Ta5RhIr4 [P4/mmm] / r2SCAN / cell volume per atom 15.8 Å³ per atom